Relaxed structures from a DFT study of interstitial H in amorphous In-Ge oxide (In:Ge = 5:1)

They can include metastable forms and reference structures, such as a clean host or a free molecule. Learned potentials proposed many of the starting structures, and made any amorphous part.

A periodic cell (Ge10HIn50O95, charge +1), relaxed in r2SCAN:
156
Lattice="12.6994 0 0 0 12.6994 0 0 0 12.6994" pbc="T T T"
H 5.763 0.895 0.066
In 6.232 3.498 0.139
O 5.113 10.977 0.148
In 9.381 3.044 0.262
In 8.903 9.339 0.339
O 4.168 3.939 0.422
O 0.472 8.406 0.507
In 12.662 10.467 0.505
O 12.469 12.65 0.699
O 12.389 5.874 0.773
O 9.508 7.157 0.779
O 7.099 0.08 0.877
O 6.878 5.541 0.912
In 3.349 1.843 1.104
O 3.378 9.082 1.239
In 3.221 11.115 1.19
O 1.684 3.246 1.314
In 12.348 3.912 1.401
Ge 6.338 11.276 1.354
In 11.443 7.579 1.543
O 7.688 2.737 1.593
O 10.739 9.655 1.673
O 10.153 4.337 1.79
O 7.447 9.975 1.775
Ge 11.414 0.437 1.992
O 9.902 12.254 1.966
O 11.264 2.144 2.069
In 3.02 4.669 2.108
In 8.621 5.677 2.102
In 5.309 6.733 2.092
O 2.853 0.136 2.273
O 1.278 10.426 2.25
In 8.26 0.708 2.526
O 3.082 6.678 2.452
In 1.833 8.357 2.511
O 4.722 2.226 2.639
O 5.426 11.462 2.854
O 4.979 4.896 3.196
O 12.672 7.591 3.245
O 7.483 6.899 3.306
O 5.281 8.396 3.31
In 6.468 3.307 3.378
O 12.094 12.315 3.412
In 10.196 10.792 3.564
In 10.213 3.285 3.747
O 12.249 4.097 3.726
In 1.5 11.894 3.663
In 6.704 9.871 3.841
In 4.798 0.61 3.924
O 8.306 4.236 3.915
O 10.09 7.054 3.886
O 8.175 11.458 3.881
O 6.93 1.278 4.011
O 2.316 4.208 4.119
O 9.808 1.278 4.258
Ge 11.604 7.712 4.617
Ge 8.457 7.231 4.707
O 2.263 8.988 4.695
O 0.773 1.738 4.843
Ge 0.843 3.515 4.766
O 3.406 11.987 4.819
O 11.154 9.384 4.888
In 4.13 8.167 4.992
In 4.089 4.458 5.183
O 8.02 8.853 5.214
In 11.677 0.576 5.363
In 8.226 0.183 5.506
O 3.705 2.03 5.516
O 6.08 3.632 5.528
O 5.309 9.888 5.598
O 0.743 11.849 5.665
O 10.302 11.751 5.658
O 10.21 3.609 5.867
O 4.403 6.409 5.942
O 5.582 0.103 5.999
O 12.17 6.851 5.991
O 8.621 6.148 6.059
In 2.219 0.68 6.213
In 8.128 3.97 6.188
Ge 4.573 11.373 6.308
O 0.666 4.109 6.437
In 1.49 9.904 6.416
In 11.421 5.005 6.604
O 8.105 1.844 6.853
In 5.326 2.193 6.854
In 10.646 10.141 6.908
O 7.893 11.461 6.979
O 2.931 11.339 7.15
O 4.034 4.113 7.343
In 7.12 9.54 7.305
O 11.656 1.274 7.381
O 12.545 9.265 7.41
In 5.411 5.889 7.727
O 6.643 7.588 7.758
O 1.679 1.695 7.928
O 9.324 8.882 7.939
O 5.291 10.959 7.945
O 7.193 4.774 8.01
O 2.813 8.684 8.01
In 8.602 6.84 8.106
In 2.158 3.926 8.219
O 10.654 6.132 8.161
In 9.67 1.638 8.284
In 12.267 7.39 8.43
O 1.412 6.204 8.479
In 6.877 12.368 8.604
O 5.746 1.53 8.691
Ge 0.07 1.669 8.762
O 9.618 3.649 8.882
O 11.055 10.942 8.896
In 3.49 10.483 9.044
Ge 2.668 7.29 9.079
O 0.407 3.409 9.322
O 7.378 10.217 9.317
O 4.105 6.295 9.355
O 8.757 0.207 9.47
O 1.352 11.003 9.614
O 11.209 1.741 9.799
In 9.341 10.205 9.923
Ge 12.435 10.322 9.858
In 7.897 4.162 9.977
O 3.444 12.4 9.985
O 3.295 3.198 10.145
O 12.492 8.603 10.097
O 8.223 6.393 10.184
O 0.663 0.745 10.29
In 11.228 3.98 10.294
In 4.59 1.38 10.408
O 4.545 9.45 10.469
O 11.796 6.04 10.551
O 6.196 12.494 10.664
O 2.268 7.739 10.753
Ge 1.967 12.371 10.921
O 6.046 4.753 10.994
In 6.33 10.351 11.098
In 3.93 5.051 11.227
O 9.964 8.746 11.294
In 9.973 6.686 11.374
O 11.841 11.125 11.355
In 8.07 0.419 11.491
O 7.666 2.603 11.476
In 1.513 3.046 11.477
In 11.607 0.657 11.566
O 9.587 4.563 11.566
O 1.9 5.098 11.63
In 6.684 6.675 11.712
In 0.641 6.769 11.765
O 8.429 11.01 11.754
O 2.469 1.181 11.981
O 12.171 2.98 12.075
In 3.715 8.513 12.051
O 7.021 8.61 12.135
O 1.926 11.162 12.215
O 9.813 1.107 12.458
O 5.136 1.598 12.483
O 4.686 6.747 12.536

A periodic cell (Ge10HIn50O95, charge +1), relaxed in HSE06:
156
Lattice="12.6994 0 0 0 12.6994 0 0 0 12.6994" pbc="T T T"
H 5.749 0.894 0.043
In 6.228 3.495 0.136
O 5.119 10.972 0.162
In 9.353 3.04 0.273
In 8.903 9.345 0.326
O 4.181 3.938 0.439
O 0.445 8.403 0.482
In 12.653 10.465 0.509
O 12.438 12.642 0.7
O 12.425 5.864 0.818
O 9.528 7.15 0.781
O 7.107 0.067 0.873
O 6.887 5.545 0.917
In 3.348 1.841 1.105
In 3.206 11.104 1.147
O 3.34 9.082 1.206
O 1.703 3.247 1.356
In 12.36 3.901 1.408
Ge 6.343 11.273 1.357
In 11.452 7.585 1.524
O 7.664 2.729 1.59
O 10.728 9.664 1.661
O 10.135 4.321 1.8
O 7.451 9.974 1.766
Ge 11.417 0.452 2.006
O 9.904 12.285 1.987
O 11.276 2.153 2.068
In 3.023 4.665 2.129
In 8.629 5.674 2.099
In 5.318 6.708 2.106
O 2.854 0.11 2.234
O 1.272 10.414 2.25
O 3.086 6.674 2.436
In 8.243 0.694 2.525
In 1.838 8.352 2.514
O 4.728 2.189 2.647
O 5.469 11.466 2.871
O 4.975 4.878 3.202
O 12.649 7.637 3.235
O 7.484 6.855 3.314
O 5.3 8.38 3.304
In 6.463 3.284 3.389
O 12.108 12.328 3.41
In 10.202 10.8 3.554
In 1.512 11.898 3.636
O 12.254 4.085 3.729
In 10.214 3.29 3.761
In 6.712 9.874 3.837
In 4.809 0.593 3.936
O 8.292 4.202 3.923
O 10.07 7.04 3.912
O 8.2 11.447 3.888
O 6.951 1.263 4.019
O 2.319 4.224 4.151
O 9.85 1.287 4.273
Ge 11.579 7.722 4.604
Ge 8.438 7.214 4.715
O 2.286 8.961 4.698
Ge 0.842 3.527 4.779
O 3.394 11.991 4.805
O 0.765 1.757 4.867
O 11.097 9.378 4.876
In 4.157 8.17 4.985
In 4.098 4.484 5.194
O 7.975 8.825 5.207
In 11.688 0.578 5.37
In 8.27 0.189 5.505
O 3.68 2.026 5.53
O 6.062 3.609 5.535
O 5.299 9.897 5.587
O 0.762 11.854 5.636
O 10.32 11.755 5.67
O 10.199 3.666 5.863
O 4.451 6.424 5.942
O 5.545 0.114 5.997
O 12.166 6.855 5.96
O 8.578 6.146 6.076
In 2.211 0.682 6.202
In 8.113 3.966 6.186
Ge 4.573 11.372 6.309
O 0.649 4.124 6.444
In 1.509 9.919 6.383
In 11.417 5.03 6.61
O 8.157 1.852 6.838
In 5.277 2.197 6.858
In 10.654 10.146 6.904
O 7.852 11.475 6.955
O 2.934 11.33 7.137
O 4.009 4.133 7.338
O 12.554 9.277 7.336
In 7.128 9.546 7.309
O 11.655 1.273 7.395
In 5.422 5.907 7.743
O 6.658 7.6 7.79
O 1.665 1.691 7.918
O 9.309 8.9 7.914
O 5.282 10.959 7.943
O 7.178 4.761 8.019
O 2.804 8.689 8.047
O 10.678 6.189 8.148
In 8.613 6.853 8.11
In 2.148 3.91 8.205
In 9.678 1.67 8.292
In 12.304 7.429 8.366
O 1.409 6.222 8.477
In 6.877 12.373 8.596
O 5.721 1.509 8.669
Ge 0.067 1.669 8.767
O 9.635 3.667 8.914
O 11.048 10.904 8.905
In 3.486 10.49 9.043
Ge 2.664 7.289 9.096
O 0.42 3.399 9.334
O 7.384 10.236 9.312
O 4.102 6.297 9.358
O 8.731 0.261 9.454
O 1.347 11.004 9.622
O 11.217 1.748 9.809
In 9.337 10.165 9.92
Ge 12.435 10.325 9.872
In 7.906 4.172 9.986
O 12.494 8.604 10.046
O 3.432 12.404 9.991
O 3.313 3.191 10.144
O 8.236 6.386 10.187
O 0.648 0.73 10.28
In 11.235 3.967 10.33
In 4.594 1.37 10.395
O 4.527 9.484 10.495
O 11.79 6.011 10.604
O 6.202 12.493 10.658
O 2.265 7.712 10.773
Ge 1.955 12.38 10.917
O 6.056 4.766 11.007
In 6.33 10.357 11.091
In 3.946 5.039 11.232
O 9.955 8.729 11.291
In 9.975 6.674 11.376
O 11.846 11.122 11.361
In 8.075 0.419 11.473
O 7.653 2.611 11.476
In 1.528 3.045 11.457
In 11.61 0.666 11.576
O 9.586 4.552 11.587
O 1.924 5.08 11.635
In 6.697 6.674 11.727
O 8.437 11.009 11.734
In 0.647 6.729 11.784
O 2.447 1.191 11.982
In 3.725 8.483 12.044
O 12.206 2.977 12.08
O 7.038 8.612 12.103
O 1.899 11.185 12.213
O 9.808 1.125 12.437
O 5.125 1.595 12.466
O 4.706 6.743 12.538

A periodic cell (Ge10In50O95), relaxed in r2SCAN:
155
Lattice="12.6994 0 0 0 12.6994 0 0 0 12.6994" pbc="T T T"
In 6.196 3.386 0.108
O 5.138 10.943 0.142
In 9.382 3.045 0.24
In 8.902 9.334 0.346
O 4.177 4.045 0.468
O 0.467 8.41 0.512
In 12.681 10.471 0.501
O 12.465 12.644 0.684
O 12.393 5.878 0.785
O 9.511 7.151 0.775
O 7.189 0.065 0.909
O 6.86 5.522 0.912
In 3.431 1.842 1.014
O 3.376 9.094 1.236
In 3.249 11.133 1.174
O 1.693 3.237 1.292
Ge 6.356 11.308 1.338
In 12.358 3.911 1.4
O 7.704 2.749 1.588
In 11.44 7.575 1.557
O 10.735 9.645 1.687
O 10.158 4.331 1.784
O 7.439 9.973 1.768
Ge 11.439 0.438 1.996
O 9.933 12.25 1.994
O 11.288 2.144 2.086
In 3.016 4.645 2.143
In 8.606 5.658 2.079
In 5.283 6.713 2.059
O 2.884 0.158 2.251
O 1.29 10.439 2.25
In 8.292 0.727 2.536
O 3.068 6.672 2.453
In 1.843 8.367 2.511
O 4.702 2.272 2.651
O 5.428 11.471 2.835
O 4.982 4.919 3.239
O 7.509 6.903 3.295
O 12.688 7.594 3.251
O 5.286 8.371 3.296
In 6.466 3.321 3.362
O 12.132 12.337 3.417
In 10.192 10.783 3.569
In 10.217 3.291 3.74
O 12.253 4.106 3.734
In 1.529 11.919 3.651
In 6.704 9.86 3.812
In 4.801 0.622 3.892
O 8.308 4.238 3.913
O 10.116 7.055 3.885
O 8.173 11.452 3.889
O 6.932 1.289 4.002
O 2.315 4.211 4.148
O 9.806 1.286 4.265
Ge 11.622 7.713 4.623
Ge 8.477 7.229 4.695
O 2.277 8.989 4.698
Ge 0.838 3.522 4.786
O 3.42 11.996 4.806
O 0.775 1.747 4.862
O 11.17 9.384 4.889
In 4.141 8.152 4.98
In 4.098 4.453 5.204
O 8.03 8.851 5.196
In 11.684 0.577 5.366
In 8.211 0.183 5.502
O 3.716 2.025 5.53
O 6.09 3.624 5.53
O 5.317 9.886 5.572
O 10.314 11.747 5.646
O 0.762 11.853 5.663
O 10.21 3.611 5.859
O 5.608 0.097 5.977
O 4.384 6.411 5.964
O 12.175 6.847 6
O 8.643 6.148 6.052
In 2.23 0.684 6.224
In 8.131 3.97 6.186
Ge 4.593 11.372 6.289
In 1.51 9.913 6.417
O 0.658 4.114 6.455
In 11.415 5 6.616
O 8.099 1.84 6.859
In 5.349 2.181 6.855
In 10.655 10.144 6.905
O 7.923 11.464 6.988
O 2.954 11.354 7.142
In 7.147 9.537 7.291
O 11.632 1.264 7.389
O 4.044 4.109 7.356
O 12.558 9.27 7.401
In 5.406 5.892 7.741
O 6.647 7.586 7.732
O 1.66 1.701 7.927
O 9.336 8.876 7.911
O 5.31 10.945 7.925
O 7.191 4.779 8
O 2.821 8.701 8.011
In 8.605 6.843 8.098
O 10.658 6.133 8.168
In 9.644 1.625 8.312
In 2.174 3.913 8.261
In 12.276 7.393 8.414
O 1.418 6.22 8.481
In 6.89 12.35 8.613
O 5.749 1.51 8.691
Ge 0.049 1.669 8.763
O 9.606 3.656 8.862
O 11.066 10.944 8.889
In 3.507 10.509 9.044
Ge 2.671 7.309 9.083
O 0.384 3.409 9.322
O 7.4 10.182 9.31
O 4.106 6.311 9.366
O 8.761 0.185 9.515
O 1.365 10.977 9.607
O 11.184 1.763 9.807
In 9.353 10.252 9.942
Ge 12.444 10.316 9.853
In 7.892 4.171 9.97
O 3.422 12.43 9.973
O 3.244 3.23 10.139
O 12.481 8.596 10.088
O 0.596 0.675 10.237
O 8.22 6.398 10.171
In 11.214 3.989 10.287
In 4.635 1.365 10.442
O 4.552 9.444 10.451
O 11.791 6.044 10.557
O 6.191 12.43 10.632
O 2.259 7.763 10.752
Ge 1.947 12.384 10.914
O 6.042 4.743 10.984
In 6.347 10.315 11.094
In 3.926 5.051 11.248
O 9.969 8.761 11.292
O 7.698 2.602 11.445
In 9.966 6.703 11.362
O 11.839 11.109 11.353
In 1.495 3.072 11.503
In 7.985 0.423 11.553
In 11.577 0.648 11.558
O 9.578 4.58 11.559
O 1.888 5.123 11.63
In 6.684 6.646 11.723
In 0.633 6.783 11.768
O 8.426 11.005 11.766
O 2.331 1.167 11.989
In 3.71 8.538 12.044
O 12.144 2.99 12.077
O 7.045 8.581 12.128
O 1.942 11.147 12.199
O 5.076 1.661 12.405
O 9.796 1.093 12.475
O 4.686 6.777 12.522

A periodic cell (Ge10In50O95), relaxed in HSE06:
155
Lattice="12.6994 0 0 0 12.6994 0 0 0 12.6994" pbc="T T T"
In 6.184 3.371 0.104
O 5.147 10.938 0.155
In 9.347 3.04 0.255
In 8.903 9.336 0.332
O 4.191 4.053 0.486
O 0.441 8.408 0.488
In 12.675 10.47 0.505
O 12.437 12.637 0.685
O 12.421 5.871 0.826
O 9.529 7.145 0.781
O 7.212 0.043 0.897
O 6.87 5.542 0.924
In 3.423 1.839 1.019
In 3.236 11.124 1.128
O 3.337 9.096 1.201
O 1.709 3.239 1.322
Ge 6.366 11.303 1.339
In 12.365 3.902 1.404
In 11.449 7.584 1.538
O 7.673 2.74 1.584
O 10.725 9.653 1.676
O 10.135 4.316 1.794
O 7.446 9.969 1.76
Ge 11.445 0.454 2.008
O 9.939 12.279 2.018
O 11.297 2.154 2.081
In 8.612 5.659 2.083
In 5.295 6.688 2.074
O 2.885 0.129 2.212
In 3.015 4.647 2.154
O 1.282 10.426 2.25
O 3.073 6.672 2.443
In 8.279 0.713 2.535
In 1.846 8.363 2.512
O 4.714 2.228 2.655
O 5.475 11.477 2.849
O 4.974 4.897 3.241
O 12.664 7.639 3.242
O 7.507 6.862 3.311
O 5.303 8.359 3.287
In 6.459 3.298 3.373
O 12.154 12.357 3.414
In 10.195 10.79 3.558
In 1.543 11.92 3.625
O 12.258 4.093 3.735
In 10.219 3.297 3.755
In 6.71 9.863 3.808
In 4.817 0.602 3.904
O 8.293 4.203 3.921
O 10.094 7.041 3.915
O 8.197 11.442 3.895
O 6.955 1.273 4.009
O 2.319 4.222 4.169
O 9.845 1.295 4.278
Ge 11.597 7.722 4.611
Ge 8.457 7.215 4.71
O 2.299 8.965 4.7
Ge 0.838 3.533 4.796
O 3.411 12.001 4.792
O 0.768 1.765 4.883
O 11.11 9.377 4.878
In 4.166 8.156 4.969
In 4.104 4.477 5.211
O 7.984 8.829 5.195
In 11.696 0.58 5.37
In 8.253 0.189 5.502
O 3.692 2.023 5.546
O 6.072 3.601 5.537
O 5.305 9.895 5.56
O 0.782 11.859 5.636
O 10.332 11.753 5.654
O 10.199 3.671 5.857
O 5.573 0.107 5.975
O 4.436 6.426 5.957
O 12.171 6.851 5.971
O 8.594 6.148 6.072
In 2.221 0.687 6.212
In 8.115 3.967 6.183
Ge 4.592 11.372 6.289
In 1.529 9.928 6.386
O 0.647 4.128 6.457
In 11.421 5.019 6.627
O 8.147 1.847 6.844
In 5.302 2.186 6.86
In 10.661 10.151 6.901
O 7.884 11.474 6.964
O 2.957 11.347 7.128
O 4.023 4.13 7.348
O 12.565 9.285 7.327
In 7.151 9.54 7.294
O 11.631 1.269 7.398
In 5.417 5.91 7.753
O 6.664 7.596 7.768
O 1.648 1.694 7.919
O 9.327 8.89 7.894
O 5.301 10.945 7.921
O 7.174 4.764 8.012
O 2.811 8.707 8.043
In 8.618 6.853 8.107
O 10.685 6.186 8.155
In 9.652 1.66 8.317
In 2.175 3.887 8.259
In 12.311 7.434 8.348
O 1.412 6.242 8.48
In 6.892 12.354 8.604
O 5.719 1.488 8.672
Ge 0.046 1.67 8.766
O 9.621 3.675 8.897
O 11.056 10.905 8.9
In 3.502 10.515 9.041
Ge 2.665 7.309 9.098
O 0.392 3.4 9.327
O 7.405 10.199 9.303
O 4.102 6.316 9.365
O 8.73 0.246 9.494
O 1.358 10.979 9.614
O 11.191 1.767 9.815
In 9.35 10.189 9.935
Ge 12.443 10.319 9.867
In 7.897 4.176 9.982
O 12.483 8.597 10.037
O 3.411 12.431 9.979
O 3.25 3.238 10.133
O 0.581 0.661 10.227
O 8.234 6.388 10.177
In 11.222 3.975 10.322
In 4.643 1.344 10.437
O 4.534 9.481 10.476
O 11.783 6.014 10.612
O 6.202 12.427 10.628
O 2.256 7.739 10.77
Ge 1.935 12.393 10.909
O 6.051 4.753 11.003
In 6.349 10.32 11.085
In 3.941 5.043 11.256
O 9.965 8.734 11.294
O 7.681 2.602 11.447
In 9.967 6.682 11.373
O 11.846 11.104 11.359
In 8.002 0.417 11.532
In 1.51 3.077 11.49
In 11.583 0.659 11.567
O 9.575 4.563 11.581
O 1.911 5.113 11.645
In 6.697 6.644 11.742
O 8.44 10.997 11.738
In 0.637 6.748 11.784
O 2.312 1.178 11.983
In 3.72 8.508 12.035
O 12.178 2.99 12.08
O 7.062 8.583 12.093
O 1.916 11.171 12.195
O 5.043 1.673 12.391
O 9.796 1.112 12.454
O 4.704 6.775 12.524

A periodic cell (Ge10HIn50O95, charge +1), relaxed in r2SCAN:
156
Lattice="12.6994 0 0 0 12.6994 0 0 0 12.6994" pbc="T T T"
In 6.203 3.379 0.115
O 5.156 10.919 0.136
In 9.4 3.013 0.279
In 8.933 9.361 0.373
O 4.193 4.047 0.469
O 0.428 8.404 0.481
In 0.029 10.477 0.459
O 9.529 7.176 0.746
O 12.464 12.63 0.673
O 12.401 5.857 0.827
O 7.196 0.05 0.922
O 6.852 5.549 0.915
In 3.44 1.825 1.017
O 3.373 9.079 1.227
In 3.273 11.121 1.183
O 1.703 3.214 1.284
Ge 6.353 11.299 1.347
In 12.369 3.884 1.413
O 7.703 2.745 1.596
In 11.454 7.561 1.591
O 10.718 9.626 1.678
O 10.151 4.357 1.79
O 7.427 9.954 1.764
Ge 11.428 0.426 1.98
O 11.228 2.136 2.033
In 5.247 6.716 2.04
O 9.929 12.229 1.993
In 8.588 5.664 2.09
O 2.886 0.145 2.248
In 3.029 4.61 2.156
O 1.293 10.426 2.243
O 3.052 6.649 2.395
In 1.87 8.366 2.544
In 8.294 0.718 2.552
O 4.696 2.28 2.66
O 5.412 11.459 2.832
O 4.984 4.927 3.249
O 7.546 6.95 3.301
O 0.022 7.579 3.267
O 5.271 8.353 3.306
In 6.464 3.323 3.375
O 12.139 12.356 3.406
In 10.189 10.781 3.576
In 1.528 11.915 3.643
In 10.206 3.301 3.742
O 12.261 4.067 3.72
In 6.708 9.831 3.808
In 4.804 0.623 3.897
O 8.299 4.255 3.918
O 10.15 7.077 3.892
O 8.162 11.445 3.889
O 6.927 1.287 4.008
O 2.321 4.207 4.157
O 9.8 1.292 4.258
Ge 11.655 7.722 4.637
Ge 8.511 7.24 4.711
O 2.29 8.974 4.713
Ge 0.844 3.51 4.789
O 3.432 11.987 4.805
O 0.787 1.735 4.865
O 11.239 9.405 4.888
In 4.161 8.151 5.018
In 4.105 4.456 5.215
O 8.061 8.867 5.206
In 11.686 0.579 5.356
In 8.202 0.176 5.507
O 3.725 2.015 5.536
O 6.098 3.621 5.543
O 5.337 9.882 5.573
O 10.312 11.747 5.624
O 0.768 11.84 5.656
O 10.213 3.627 5.856
O 5.622 0.093 5.993
O 4.388 6.407 5.991
O 12.167 6.882 6.047
O 8.675 6.16 6.069
In 2.237 0.671 6.221
In 8.138 3.974 6.203
Ge 4.601 11.368 6.28
In 1.519 9.912 6.421
O 0.657 4.113 6.451
In 11.422 5.006 6.628
O 8.112 1.824 6.877
In 5.348 2.183 6.867
In 10.669 10.145 6.879
O 7.95 11.471 7.017
O 2.967 11.349 7.141
In 7.17 9.535 7.29
O 11.638 1.261 7.379
O 4.049 4.102 7.367
O 12.587 9.32 7.496
In 5.415 5.895 7.761
O 6.667 7.586 7.751
O 1.667 1.692 7.922
O 9.368 8.895 7.908
O 5.325 10.934 7.917
O 7.192 4.773 8.008
O 2.835 8.693 7.998
In 8.628 6.863 8.119
O 10.668 6.109 8.208
In 9.656 1.591 8.314
In 2.18 3.889 8.257
In 12.259 7.404 8.44
O 1.382 6.234 8.483
In 6.863 12.354 8.605
O 5.77 1.521 8.708
Ge 0.057 1.658 8.753
O 11.084 11.063 8.816
O 9.602 3.624 8.864
In 3.54 10.494 9.035
Ge 2.653 7.303 9.07
O 0.386 3.401 9.315
O 7.4 10.172 9.316
O 4.083 6.307 9.372
O 8.789 0.108 9.532
O 1.399 10.972 9.586
O 11.193 1.745 9.798
Ge 12.456 10.396 9.751
In 9.333 10.528 9.87
In 7.881 4.135 9.963
O 3.451 12.416 9.972
O 3.252 3.212 10.141
O 12.308 8.685 10.11
O 0.612 0.66 10.228
O 8.229 6.37 10.184
In 11.221 3.977 10.271
In 4.644 1.362 10.453
O 4.557 9.415 10.455
O 11.772 6.067 10.604
O 6.208 12.406 10.638
O 2.172 7.794 10.718
H 10.989 8.769 10.89
Ge 1.974 12.383 10.908
O 6.05 4.737 10.986
O 10.013 8.743 11.149
In 6.358 10.279 11.1
In 3.941 5.033 11.243
O 11.829 11.113 11.301
O 7.688 2.58 11.448
In 9.918 6.595 11.419
In 1.507 3.052 11.506
In 7.966 0.424 11.583
In 11.588 0.654 11.555
O 9.582 4.509 11.56
O 1.905 5.103 11.621
In 6.671 6.651 11.716
In 0.648 6.721 11.821
O 8.484 10.995 11.778
O 2.348 1.15 11.988
In 3.633 8.534 12.02
O 12.157 2.982 12.069
O 7.181 8.567 12.073
O 1.965 11.132 12.185
O 5.087 1.647 12.417
O 9.796 1.072 12.462
O 4.682 6.805 12.485

A periodic cell (Ge10HIn50O95, charge +1), relaxed in r2SCAN:
156
Lattice="12.6994 0 0 0 12.6994 0 0 0 12.6994" pbc="T T T"
O 5.17 10.886 0.128
In 9.411 3.041 0.219
In 6.17 3.369 0.161
In 0.046 10.498 0.316
O 4.171 4.053 0.46
O 0.387 8.432 0.492
In 8.913 9.32 0.456
O 12.442 12.616 0.629
O 9.512 7.136 0.811
O 6.847 5.547 0.942
O 12.465 5.883 0.88
O 7.147 0.044 0.975
In 3.412 1.834 1.006
In 3.267 11.12 1.141
O 3.357 9.072 1.192
O 1.705 3.224 1.3
In 12.368 3.882 1.375
Ge 6.34 11.259 1.371
O 7.726 2.748 1.592
In 11.447 7.552 1.633
O 10.162 4.346 1.756
O 10.655 9.576 1.764
O 7.394 9.906 1.8
Ge 11.444 0.406 1.969
O 9.935 12.221 1.99
O 11.284 2.118 2.056
In 3.018 4.644 2.14
In 8.575 5.632 2.146
In 5.254 6.716 2.06
O 2.909 0.132 2.246
O 1.291 10.444 2.182
In 8.32 0.732 2.544
O 3.061 6.678 2.475
In 1.833 8.384 2.495
O 4.745 2.257 2.611
O 5.412 11.412 2.861
O 5.009 4.91 3.242
O 0.022 7.598 3.315
O 5.274 8.351 3.322
In 6.496 3.298 3.391
O 7.574 6.969 3.361
O 12.151 12.324 3.394
In 10.222 10.774 3.578
In 1.553 11.871 3.636
In 10.231 3.282 3.724
O 12.281 4.09 3.725
In 4.828 0.599 3.855
O 8.332 4.25 3.912
In 6.734 9.785 3.851
O 8.178 11.385 3.901
O 6.938 1.25 4.007
O 10.168 7.091 3.966
O 2.378 4.172 4.13
O 9.801 1.28 4.239
Ge 0.89 3.495 4.74
Ge 11.662 7.767 4.69
O 2.251 9.039 4.721
O 0.813 1.726 4.833
Ge 8.531 7.221 4.784
O 3.477 11.98 4.815
In 4.091 8.145 4.982
O 11.275 9.447 4.96
In 4.153 4.45 5.203
In 11.707 0.572 5.333
O 8.069 8.833 5.334
In 8.213 0.101 5.501
O 3.791 1.986 5.513
O 6.16 3.606 5.552
O 5.327 9.846 5.617
O 10.309 11.765 5.619
O 0.808 11.862 5.643
O 10.255 3.605 5.839
O 5.698 0.047 6.026
O 4.39 6.417 5.973
O 8.707 6.1 6.11
O 12.134 6.952 6.137
In 2.265 0.691 6.204
In 8.197 3.923 6.286
Ge 4.612 11.369 6.28
O 0.745 4.12 6.399
In 11.525 4.986 6.547
In 1.516 9.949 6.467
O 8.112 1.72 6.873
In 5.406 2.15 6.85
In 10.518 10.157 6.913
O 8.044 11.343 7.044
O 3.009 11.385 7.163
O 4.066 4.091 7.342
In 6.994 9.524 7.338
O 11.65 1.252 7.357
O 12.611 9.525 7.66
In 5.367 5.911 7.773
O 6.69 7.566 7.802
O 1.673 1.724 7.893
O 9.957 8.433 7.948
O 7.138 4.791 8.017
O 2.822 8.73 8.005
O 5.365 10.919 7.951
In 8.637 6.766 8.145
In 2.195 3.906 8.229
In 9.667 1.512 8.307
O 10.75 5.741 8.303
In 11.968 7.478 8.449
O 1.216 6.332 8.486
In 6.932 12.34 8.605
O 5.815 1.513 8.71
Ge 0.056 1.707 8.719
O 9.403 3.522 8.77
O 10.982 11.124 8.77
Ge 2.528 7.33 9.054
In 3.535 10.511 9.06
O 0.378 3.459 9.264
O 3.954 6.289 9.325
O 7.61 10.073 9.332
Ge 12.449 10.387 9.548
O 8.793 0.115 9.614
O 1.39 11.038 9.558
O 11.188 1.848 9.755
In 7.801 4.095 9.964
In 11.132 4.139 9.999
O 3.446 12.444 9.962
O 3.232 3.217 10.121
O 12.279 8.732 10.132
In 9.448 10.667 10.107
O 0.603 0.734 10.2
O 8.21 6.358 10.2
In 4.647 1.375 10.43
O 4.611 9.406 10.423
O 6.219 12.354 10.611
O 11.708 6.148 10.665
O 2.158 7.835 10.732
Ge 1.946 12.417 10.868
O 6.007 4.735 10.992
H 11.015 8.795 10.966
In 6.424 10.238 11.072
In 3.902 5.038 11.228
O 11.783 11.165 11.176
O 10.041 8.773 11.271
In 11.583 0.76 11.537
O 7.638 2.582 11.482
In 1.454 3.066 11.455
O 9.58 4.489 11.456
In 9.863 6.606 11.483
O 1.87 5.115 11.608
In 7.894 0.443 11.653
In 6.655 6.626 11.735
In 0.625 6.754 11.814
O 8.427 11.007 11.907
O 2.309 1.168 11.978
In 3.674 8.535 11.989
O 12.134 2.977 12.062
O 7.189 8.532 12.099
O 1.97 11.148 12.136
O 5.067 1.636 12.398
O 9.77 1.078 12.462
O 4.667 6.791 12.494
